Calculated properties

DD-RSH-CAM predicts that Ta on Y's site in cubic Y2O3 (space group Ia-3) (on the 24d site with 6 O neighbours at a mean 2.28 Å) (remark: spin-orbit coupling matters here, and is left out; less sure for a partly filled d or f shell; a charge may not be stable; the host's gap may be too wide) has an E(2+/1+) - E_VBM of 5.64 eV, an E_CBM - E(2+/1+) of 1.44 eV, an E(1+/0) - E_VBM of 5.73 eV and an E_CBM - E(1+/0) of 1.35 eV.